1. α-cristobalite SiO2(101) with 4.9 single silanols per nm², reaction In-O-H* + InMe3 → In-O-InMe2* + CH4 (next cycle's ligand exchange; following O-H* + InMe3 → O-InMe2* + CH4 and then O-InMe2* + H2O → O-InMe(OH)* + CH4 and then O-InMe(OH)* + H2O → O-In(OH)2* + CH4; the grafted In is bonded to one O and one OH of the surface), 1.63 nm² cell: r2SCAN+rVV10 (remark: this method missed its lab check on barriers; other bonds change too; the reference surface relaxed to a lower form; the starting fragment isn't quite the equation's) ΔE‡_rev (adsorbed products → TS) 1.94 eV